Calculated properties

Q: What does r2SCAN+rVV10 give for NaSbTe2 (R-3m)?
A: The lowest optical phonon frequency is 65 cm^-1 and the maximum zone-center phonon frequency with LO-TO splitting is 183 cm^-1.

Task: estimate the r2SCAN result for AsBa$_2$Hg$_2$ (No. 166).
Answer: net spin moment 0.00 μB/atom

Task: estimate the r2SCAN+D4 with independent particles and r2SCAN+D4's gap result for 1T'''-MoS$_2$.
Answer: IPA optical dielectric constant 20.46 and polarization anisotropy of the absorption onset 0.38 eV
When MoS2 (2H, P63/mmc) is measured, the electronic permittivity is 15.2 (in the basal plane, 298 K, Lorentz oscillator reflectance fit).

Q: What does r2SCAN give for BaLaPt$_2$ (No. 11)?
A: The atomic volume is 27.5 A^3/atom.